Computed values

Compound; Symmetry; Theory; Remark; Energy of formation [eV/atom]
RhPd4Zn5; P4/mmm; DFT-LDA; doubtful: it includes the strain energy of another functional's geometry; -0.53